Relaxed structures from a DFT study of interstitial N at the threading edge (a-type) dislocation in GaN (P63mc)

They can include metastable forms and reference structures, such as a clean host or a free molecule. Learned potentials proposed many of the starting structures, and made any amorphous part.

The defect in the perfect supercell (Ga336N337, charge -3), relaxed in r2SCAN:
673
Lattice="17.5099 -19.2996 0 20.6935 19.2996 0 0 0 10.3674" pbc="T T T"
Ga 17.467 -17.672 0.033
Ga 19.262 -14.56 0.032
Ga 20.752 -11.871 0.001
Ga 36.576 -1.006 0.002
N 15.915 -14.702 1.922
N 22.307 -14.699 1.947
N 17.514 -11.95 1.93
N 11.129 -11.939 1.948
N 14.309 -11.936 1.948
N 9.543 -9.185 1.95
N 12.726 -9.182 1.949
N 15.917 -9.19 1.946
N 19.105 -9.189 1.947
N 14.326 -6.433 1.949
N 17.511 -6.433 1.949
N 1.598 -0.939 1.947
N 30.246 -0.918 1.949
N 33.43 -0.921 1.948
N 3.194 1.833 1.944
N 28.652 1.839 1.949
N 31.836 1.841 1.946
N 35.025 1.838 1.93
N 30.233 4.599 1.949
N 33.41 4.605 1.948
N 28.644 7.355 1.95
N 17.525 -17.503 1.969
N 19.146 -14.695 1.968
N 20.717 -11.929 1.955
N 23.891 -11.941 1.951
N 22.297 -9.179 1.952
N 25.477 -9.185 1.951
N 7.956 -6.432 1.951
N 11.139 -6.429 1.95
N 20.696 -6.432 1.95
N 23.884 -6.427 1.952
N 27.066 -6.43 1.951
N 30.247 -6.433 1.951
N 6.368 -3.678 1.951
N 9.55 -3.675 1.951
N 12.735 -3.676 1.951
N 15.919 -3.677 1.95
N 19.103 -3.677 1.95
N 22.287 -3.675 1.951
N 25.473 -3.673 1.951
N 28.655 -3.674 1.951
N 31.837 -3.677 1.95
N 4.779 -0.924 1.95
N 7.961 -0.919 1.951
N 11.145 -0.92 1.951
N 14.328 -0.921 1.951
N 17.511 -0.921 1.951
N 20.695 -0.92 1.951
N 23.879 -0.919 1.951
N 27.063 -0.918 1.95
N 36.608 -0.947 1.956
N 6.374 1.839 1.95
N 9.556 1.837 1.951
N 12.737 1.836 1.951
N 15.92 1.836 1.951
N 19.103 1.836 1.951
N 22.286 1.836 1.951
N 25.469 1.837 1.95
N 7.971 4.597 1.951
N 11.149 4.595 1.951
N 14.33 4.593 1.951
N 17.511 4.592 1.951
N 20.693 4.592 1.951
N 23.874 4.594 1.951
N 27.055 4.595 1.95
N 15.92 7.349 1.951
N 19.102 7.349 1.951
N 22.284 7.349 1.951
N 9.559 7.355 1.952
N 12.739 7.351 1.952
N 25.465 7.351 1.951
N 11.148 10.111 1.952
N 14.328 10.106 1.952
N 17.51 10.104 1.952
N 20.693 10.104 1.951
N 23.875 10.106 1.951
N 27.057 10.109 1.951
N 15.917 12.859 1.952
N 19.102 12.858 1.952
N 22.286 12.859 1.952
N 25.468 12.862 1.951
N 17.507 15.609 1.952
N 20.695 15.61 1.951
N 23.88 15.613 1.951
Ga 17.518 -15.627 2.529
Ga 14.324 -15.622 2.561
Ga 20.719 -15.63 2.592
Ga 12.726 -12.861 2.586
Ga 15.916 -12.864 2.561
Ga 22.296 -12.862 2.591
Ga 19.111 -12.849 2.583
Ga 11.138 -10.105 2.588
Ga 14.322 -10.105 2.587
Ga 17.51 -10.119 2.577
Ga 20.702 -10.098 2.594
Ga 23.884 -10.105 2.59
Ga 27.066 -10.108 2.591
Ga 15.919 -7.357 2.586
Ga 19.102 -7.355 2.587
Ga 28.656 -7.351 2.59
Ga 9.549 -7.35 2.589
Ga 12.732 -7.349 2.589
Ga 22.291 -7.345 2.591
Ga 25.474 -7.349 2.59
Ga 4.777 -4.599 2.591
Ga 7.959 -4.594 2.59
Ga 11.142 -4.593 2.59
Ga 14.327 -4.597 2.589
Ga 17.511 -4.598 2.589
Ga 20.695 -4.596 2.589
Ga 23.881 -4.591 2.59
Ga 27.064 -4.592 2.59
Ga 30.247 -4.594 2.59
Ga 3.188 -1.847 2.591
Ga 6.368 -1.839 2.59
Ga 9.552 -1.837 2.59
Ga 12.736 -1.839 2.59
Ga 15.919 -1.84 2.59
Ga 19.103 -1.84 2.59
Ga 22.287 -1.838 2.59
Ga 25.472 -1.836 2.59
Ga 28.656 -1.835 2.589
Ga 31.84 -1.835 2.587
Ga 35.015 -1.849 2.594
Ga 1.611 0.902 2.592
Ga 4.78 0.917 2.587
Ga 7.962 0.919 2.59
Ga 11.145 0.918 2.59
Ga 14.328 0.917 2.59
Ga 17.511 0.916 2.59
Ga 20.694 0.917 2.59
Ga 23.878 0.918 2.59
Ga 27.063 0.92 2.589
Ga 30.249 0.922 2.586
Ga 33.437 0.925 2.577
Ga 36.602 0.904 2.584
Ga 6.378 3.678 2.591
Ga 9.557 3.676 2.591
Ga 12.738 3.674 2.591
Ga 15.92 3.673 2.59
Ga 19.102 3.673 2.59
Ga 22.285 3.674 2.59
Ga 25.467 3.675 2.59
Ga 28.649 3.677 2.589
Ga 31.831 3.679 2.587
Ga 7.966 6.435 2.591
Ga 11.147 6.432 2.591
Ga 14.329 6.431 2.591
Ga 17.511 6.43 2.59
Ga 20.693 6.43 2.59
Ga 23.875 6.431 2.59
Ga 27.057 6.433 2.589
Ga 30.239 6.436 2.588
Ga 12.736 9.189 2.591
Ga 15.919 9.187 2.591
Ga 19.102 9.187 2.591
Ga 22.285 9.187 2.59
Ga 25.467 9.189 2.59
Ga 28.649 9.191 2.589
Ga 14.326 11.944 2.591
Ga 17.51 11.943 2.591
Ga 20.693 11.943 2.591
Ga 23.877 11.944 2.591
Ga 27.06 11.946 2.59
Ga 15.916 14.698 2.591
Ga 19.101 14.698 2.591
Ga 22.286 14.698 2.591
Ga 20.695 17.452 2.591
N 14.317 -15.625 4.515
N 17.513 -15.624 4.495
N 20.717 -15.633 4.534
N 12.728 -12.862 4.536
N 15.916 -12.856 4.515
N 19.108 -12.855 4.529
N 22.293 -12.865 4.542
N 11.138 -10.105 4.54
N 14.323 -10.102 4.538
N 17.511 -10.111 4.535
N 20.7 -10.102 4.544
N 23.883 -10.106 4.543
N 27.065 -10.108 4.543
N 15.919 -7.352 4.54
N 19.103 -7.352 4.541
N 28.655 -7.351 4.543
N 9.549 -7.35 4.542
N 12.732 -7.348 4.541
N 22.29 -7.347 4.543
N 25.473 -7.349 4.543
N 4.778 -4.599 4.543
N 7.96 -4.595 4.543
N 11.143 -4.593 4.543
N 14.327 -4.595 4.542
N 17.511 -4.596 4.542
N 20.695 -4.595 4.542
N 23.88 -4.592 4.543
N 27.064 -4.593 4.543
N 30.246 -4.595 4.543
N 3.189 -1.845 4.543
N 6.371 -1.84 4.543
N 9.553 -1.838 4.543
N 12.736 -1.839 4.543
N 15.919 -1.839 4.543
N 19.103 -1.839 4.543
N 22.287 -1.838 4.543
N 25.471 -1.836 4.543
N 28.655 -1.837 4.542
N 31.838 -1.838 4.541
N 35.017 -1.845 4.544
N 1.613 0.906 4.534
N 4.785 0.915 4.541
N 7.964 0.918 4.543
N 11.146 0.918 4.543
N 14.328 0.917 4.543
N 17.511 0.917 4.543
N 20.694 0.917 4.543
N 23.878 0.918 4.543
N 27.062 0.92 4.542
N 30.245 0.92 4.54
N 33.431 0.921 4.535
N 36.606 0.91 4.53
N 6.378 3.676 4.543
N 9.557 3.675 4.543
N 12.738 3.674 4.543
N 15.92 3.674 4.543
N 19.102 3.673 4.543
N 22.285 3.674 4.543
N 25.467 3.675 4.542
N 28.648 3.676 4.541
N 31.829 3.677 4.538
N 7.965 6.435 4.543
N 11.147 6.432 4.543
N 14.328 6.431 4.543
N 17.511 6.43 4.543
N 20.693 6.431 4.543
N 23.875 6.431 4.543
N 27.057 6.433 4.542
N 30.239 6.435 4.54
N 12.736 9.189 4.543
N 15.919 9.188 4.543
N 19.102 9.187 4.543
N 22.285 9.188 4.543
N 25.467 9.189 4.543
N 28.65 9.191 4.542
N 14.326 11.944 4.543
N 17.51 11.944 4.543
N 20.694 11.943 4.543
N 23.877 11.944 4.543
N 27.061 11.946 4.543
N 15.916 14.699 4.543
N 19.102 14.699 4.543
N 22.287 14.699 4.543
N 20.697 17.456 4.543
Ga 17.518 -17.465 5.146
Ga 15.914 -14.701 5.144
Ga 19.11 -14.707 5.146
Ga 22.291 -14.704 5.184
Ga 17.509 -11.955 5.179
Ga 11.141 -11.946 5.179
Ga 14.326 -11.947 5.172
Ga 20.696 -11.946 5.182
Ga 23.881 -11.946 5.182
Ga 9.549 -9.189 5.18
Ga 12.733 -9.189 5.179
Ga 15.92 -9.195 5.177
Ga 19.1 -9.194 5.179
Ga 22.289 -9.187 5.182
Ga 25.473 -9.188 5.182
Ga 7.958 -6.433 5.181
Ga 11.142 -6.432 5.181
Ga 14.328 -6.435 5.18
Ga 17.511 -6.436 5.18
Ga 20.694 -6.435 5.181
Ga 23.881 -6.43 5.182
Ga 27.064 -6.431 5.182
Ga 30.247 -6.432 5.182
Ga 6.368 -3.677 5.182
Ga 9.551 -3.675 5.182
Ga 12.736 -3.677 5.181
Ga 15.919 -3.679 5.181
Ga 19.102 -3.678 5.181
Ga 22.287 -3.677 5.181
Ga 25.472 -3.674 5.182
Ga 28.656 -3.674 5.181
Ga 31.838 -3.674 5.181
Ga 1.595 -0.923 5.184
Ga 4.777 -0.92 5.182
Ga 7.96 -0.919 5.182
Ga 11.144 -0.92 5.182
Ga 14.328 -0.921 5.182
Ga 17.511 -0.921 5.181
Ga 20.695 -0.921 5.181
Ga 23.879 -0.919 5.181
Ga 27.064 -0.917 5.181
Ga 30.248 -0.916 5.18
Ga 33.432 -0.914 5.179
Ga 36.613 -0.92 5.183
Ga 3.19 1.836 5.184
Ga 6.37 1.838 5.181
Ga 9.554 1.837 5.182
Ga 12.737 1.836 5.182
Ga 15.92 1.836 5.182
Ga 19.103 1.836 5.182
Ga 22.286 1.836 5.181
Ga 25.47 1.837 5.181
Ga 28.656 1.839 5.18
Ga 31.842 1.84 5.178
Ga 35.027 1.845 5.179
Ga 7.965 4.596 5.182
Ga 11.147 4.594 5.182
Ga 14.329 4.593 5.182
Ga 17.511 4.593 5.182
Ga 20.693 4.593 5.182
Ga 23.876 4.593 5.181
Ga 27.059 4.595 5.181
Ga 30.243 4.596 5.179
Ga 33.429 4.596 5.172
Ga 19.102 7.35 5.182
Ga 22.284 7.35 5.182
Ga 9.555 7.353 5.182
Ga 12.737 7.351 5.182
Ga 15.919 7.35 5.182
Ga 25.467 7.351 5.181
Ga 28.65 7.353 5.18
Ga 11.146 10.11 5.182
Ga 14.327 10.107 5.182
Ga 17.51 10.107 5.182
Ga 20.693 10.106 5.182
Ga 23.876 10.107 5.182
Ga 27.059 10.109 5.181
Ga 15.918 12.864 5.182
Ga 19.102 12.864 5.182
Ga 22.285 12.863 5.182
Ga 25.469 12.864 5.182
Ga 17.51 15.62 5.182
Ga 20.694 15.621 5.182
Ga 23.878 15.62 5.182
N 17.529 -17.48 7.074
N 15.879 -14.681 7.079
N 19.129 -14.709 7.073
N 22.299 -14.701 7.135
N 17.512 -11.955 7.132
N 11.13 -11.94 7.13
N 14.313 -11.936 7.12
N 20.702 -11.942 7.128
N 23.887 -11.942 7.134
N 9.544 -9.186 7.133
N 12.726 -9.182 7.13
N 15.918 -9.191 7.13
N 19.103 -9.19 7.132
N 22.294 -9.183 7.133
N 25.476 -9.186 7.135
N 7.956 -6.431 7.134
N 11.139 -6.429 7.133
N 14.326 -6.433 7.133
N 17.511 -6.434 7.133
N 20.695 -6.433 7.134
N 23.883 -6.428 7.134
N 27.065 -6.43 7.135
N 30.247 -6.433 7.135
N 6.367 -3.677 7.135
N 9.55 -3.675 7.134
N 12.735 -3.676 7.134
N 15.919 -3.677 7.134
N 19.103 -3.677 7.134
N 22.287 -3.676 7.135
N 25.473 -3.674 7.134
N 28.655 -3.674 7.134
N 31.838 -3.676 7.134
N 1.596 -0.931 7.135
N 4.779 -0.922 7.135
N 7.961 -0.919 7.135
N 11.145 -0.92 7.135
N 14.328 -0.921 7.135
N 17.511 -0.921 7.134
N 20.694 -0.921 7.135
N 23.878 -0.919 7.134
N 27.063 -0.918 7.134
N 30.246 -0.918 7.133
N 33.43 -0.918 7.132
N 36.612 -0.927 7.129
N 3.193 1.834 7.137
N 6.373 1.837 7.135
N 9.555 1.837 7.135
N 12.737 1.836 7.135
N 15.92 1.836 7.135
N 19.103 1.836 7.135
N 22.286 1.836 7.135
N 25.469 1.837 7.134
N 28.653 1.839 7.133
N 31.838 1.84 7.13
N 35.028 1.842 7.133
N 7.969 4.597 7.134
N 11.148 4.595 7.135
N 14.329 4.593 7.135
N 17.511 4.592 7.135
N 20.693 4.593 7.135
N 23.874 4.594 7.134
N 27.055 4.596 7.133
N 30.234 4.599 7.13
N 33.411 4.602 7.12
N 15.92 7.349 7.135
N 19.102 7.349 7.135
N 22.283 7.35 7.135
N 9.558 7.354 7.135
N 12.738 7.351 7.135
N 25.465 7.352 7.134
N 28.645 7.355 7.133
N 11.147 10.111 7.135
N 14.328 10.106 7.135
N 17.51 10.105 7.135
N 20.693 10.105 7.135
N 23.875 10.107 7.135
N 27.057 10.109 7.134
N 15.918 12.861 7.134
N 19.101 12.86 7.135
N 22.285 12.861 7.135
N 25.468 12.863 7.135
N 17.509 15.614 7.133
N 20.694 15.614 7.134
N 23.879 15.616 7.134
Ga 17.469 -15.598 7.738
Ga 14.325 -15.614 7.779
Ga 20.687 -15.617 7.761
Ga 12.729 -12.862 7.765
Ga 15.91 -12.869 7.779
Ga 19.102 -12.891 7.783
Ga 22.288 -12.861 7.771
Ga 11.138 -10.105 7.77
Ga 14.32 -10.107 7.768
Ga 17.511 -10.121 7.773
Ga 20.698 -10.108 7.769
Ga 23.882 -10.105 7.773
Ga 27.065 -10.108 7.774
Ga 15.919 -7.357 7.771
Ga 19.102 -7.356 7.772
Ga 28.655 -7.351 7.774
Ga 9.549 -7.35 7.772
Ga 12.732 -7.349 7.771
Ga 22.29 -7.348 7.772
Ga 25.473 -7.349 7.773
Ga 4.776 -4.598 7.773
Ga 7.958 -4.594 7.773
Ga 11.142 -4.593 7.773
Ga 14.327 -4.597 7.773
Ga 17.511 -4.598 7.772
Ga 20.695 -4.596 7.773
Ga 23.881 -4.592 7.773
Ga 27.064 -4.593 7.773
Ga 30.247 -4.594 7.773
Ga 3.185 -1.842 7.771
Ga 6.368 -1.838 7.774
Ga 9.551 -1.837 7.774
Ga 12.736 -1.839 7.773
Ga 15.919 -1.84 7.773
Ga 19.103 -1.84 7.773
Ga 22.287 -1.839 7.773
Ga 25.472 -1.836 7.773
Ga 28.657 -1.835 7.773
Ga 31.841 -1.835 7.772
Ga 35.022 -1.841 7.769
Ga 1.584 0.923 7.761
Ga 4.776 0.92 7.775
Ga 7.961 0.92 7.774
Ga 11.145 0.918 7.774
Ga 14.328 0.917 7.774
Ga 17.511 0.916 7.774
Ga 20.694 0.917 7.773
Ga 23.878 0.918 7.773
Ga 27.063 0.92 7.772
Ga 30.25 0.922 7.771
Ga 33.439 0.926 7.773
Ga 36.635 0.934 7.783
Ga 6.373 3.678 7.771
Ga 9.556 3.676 7.773
Ga 12.738 3.674 7.774
Ga 15.92 3.674 7.774
Ga 19.102 3.673 7.774
Ga 22.284 3.674 7.773
Ga 25.467 3.675 7.773
Ga 28.649 3.677 7.771
Ga 31.832 3.681 7.768
Ga 7.964 6.435 7.773
Ga 11.146 6.433 7.774
Ga 14.328 6.431 7.774
Ga 17.511 6.43 7.774
Ga 20.693 6.43 7.774
Ga 23.875 6.431 7.773
Ga 27.057 6.433 7.772
Ga 30.239 6.435 7.77
Ga 12.736 9.189 7.774
Ga 15.919 9.187 7.774
Ga 19.102 9.187 7.774
Ga 22.284 9.187 7.774
Ga 25.467 9.189 7.773
Ga 28.649 9.191 7.772
Ga 14.327 11.945 7.774
Ga 17.51 11.944 7.774
Ga 20.693 11.944 7.774
Ga 23.877 11.944 7.774
Ga 27.06 11.947 7.773
Ga 15.917 14.7 7.772
Ga 19.101 14.7 7.773
Ga 22.286 14.7 7.773
Ga 20.691 17.459 7.771
N 16.893 -16.161 9.558
N 17.669 -14.821 9.556
N 14.205 -15.592 9.716
N 20.745 -15.62 9.72
N 22.315 -12.852 9.726
N 12.692 -12.841 9.719
N 15.831 -12.777 9.716
N 19.196 -12.724 9.722
N 11.128 -10.093 9.723
N 14.3 -10.066 9.719
N 17.508 -10.1 9.723
N 23.891 -10.098 9.727
N 27.068 -10.107 9.727
N 20.726 -10.049 9.72
N 28.655 -7.352 9.727
N 9.546 -7.345 9.725
N 12.725 -7.333 9.724
N 15.917 -7.346 9.724
N 19.103 -7.345 9.725
N 22.299 -7.328 9.724
N 25.475 -7.346 9.727
N 4.781 -4.604 9.726
N 7.959 -4.593 9.726
N 11.14 -4.588 9.726
N 14.326 -4.592 9.726
N 17.511 -4.593 9.726
N 20.695 -4.591 9.726
N 23.883 -4.585 9.726
N 27.063 -4.592 9.726
N 30.243 -4.597 9.726
N 3.199 -1.86 9.724
N 34.985 -1.894 9.72
N 6.371 -1.84 9.726
N 9.552 -1.836 9.726
N 12.736 -1.837 9.726
N 15.919 -1.838 9.726
N 19.103 -1.838 9.726
N 22.287 -1.837 9.726
N 25.471 -1.835 9.726
N 28.652 -1.837 9.726
N 31.832 -1.841 9.725
N 36.536 0.768 9.723
N 1.616 0.874 9.721
N 4.782 0.917 9.727
N 7.964 0.918 9.726
N 11.146 0.918 9.727
N 14.329 0.917 9.727
N 17.511 0.917 9.726
N 20.694 0.918 9.726
N 23.876 0.919 9.726
N 27.058 0.919 9.725
N 30.239 0.918 9.724
N 33.42 0.918 9.723
N 6.396 3.675 9.723
N 9.563 3.675 9.726
N 12.74 3.674 9.727
N 15.92 3.673 9.727
N 19.102 3.673 9.726
N 22.282 3.674 9.726
N 25.461 3.675 9.725
N 28.632 3.676 9.723
N 31.786 3.679 9.719
N 7.975 6.436 9.726
N 11.15 6.432 9.727
N 14.329 6.43 9.727
N 17.511 6.43 9.727
N 20.692 6.43 9.727
N 23.873 6.431 9.726
N 27.051 6.433 9.725
N 30.223 6.439 9.723
N 12.736 9.187 9.727
N 15.918 9.186 9.727
N 19.102 9.185 9.727
N 22.284 9.186 9.727
N 25.466 9.188 9.726
N 28.645 9.194 9.725
N 14.322 11.939 9.726
N 17.508 11.939 9.727
N 20.694 11.939 9.727
N 23.879 11.941 9.726
N 27.06 11.946 9.726
N 15.905 14.682 9.725
N 19.099 14.688 9.727
N 22.291 14.69 9.726
N 20.696 17.43 9.726
Ga 15.857 -14.669 10.335
Ga 17.502 -11.975 10.333
Ga 35.04 1.86 10.333
Ga 22.324 -14.696 10.36
Ga 11.118 -11.933 10.361
Ga 14.277 -11.903 10.359
Ga 23.898 -11.938 10.365
Ga 9.541 -9.182 10.364
Ga 12.718 -9.169 10.363
Ga 15.915 -9.192 10.357
Ga 19.101 -9.19 10.359
Ga 22.307 -9.159 10.366
Ga 25.479 -9.184 10.366
Ga 7.956 -6.43 10.365
Ga 11.137 -6.424 10.365
Ga 14.326 -6.432 10.363
Ga 17.51 -6.433 10.363
Ga 20.695 -6.43 10.364
Ga 23.887 -6.421 10.366
Ga 27.066 -6.429 10.366
Ga 30.246 -6.433 10.365
Ga 6.367 -3.676 10.365
Ga 9.549 -3.673 10.365
Ga 12.735 -3.675 10.365
Ga 15.919 -3.677 10.364
Ga 19.102 -3.677 10.365
Ga 22.287 -3.674 10.365
Ga 25.474 -3.671 10.365
Ga 28.655 -3.674 10.365
Ga 31.836 -3.677 10.364
Ga 1.604 -0.954 10.36
Ga 4.777 -0.92 10.364
Ga 7.96 -0.918 10.365
Ga 11.144 -0.919 10.365
Ga 14.328 -0.92 10.365
Ga 17.511 -0.921 10.365
Ga 20.694 -0.92 10.365
Ga 23.878 -0.919 10.365
Ga 27.063 -0.917 10.364
Ga 30.246 -0.917 10.363
Ga 33.428 -0.917 10.359
Ga 3.18 1.842 10.36
Ga 6.37 1.839 10.364
Ga 9.554 1.837 10.365
Ga 12.737 1.836 10.366
Ga 15.92 1.836 10.365
Ga 19.102 1.836 10.365
Ga 22.285 1.836 10.365
Ga 25.468 1.837 10.365
Ga 28.652 1.839 10.363
Ga 31.837 1.843 10.357
Ga 7.976 4.597 10.365
Ga 11.15 4.594 10.366
Ga 14.33 4.593 10.366
Ga 17.511 4.592 10.366
Ga 20.692 4.592 10.366
Ga 23.873 4.593 10.365
Ga 27.05 4.595 10.365
Ga 30.218 4.599 10.363
Ga 33.365 4.617 10.359
Ga 15.92 7.349 10.366
Ga 19.102 7.348 10.366
Ga 22.283 7.349 10.366
Ga 9.561 7.355 10.366
Ga 12.739 7.35 10.366
Ga 25.463 7.351 10.365
Ga 28.641 7.356 10.364
Ga 11.148 10.111 10.366
Ga 14.327 10.104 10.366
Ga 17.51 10.103 10.366
Ga 20.693 10.104 10.366
Ga 23.875 10.105 10.366
Ga 27.056 10.11 10.365
Ga 15.913 12.853 10.366
Ga 19.101 12.856 10.366
Ga 22.286 12.857 10.366
Ga 25.469 12.862 10.366
Ga 17.495 15.591 10.366
Ga 20.696 15.603 10.365
Ga 23.882 15.61 10.366
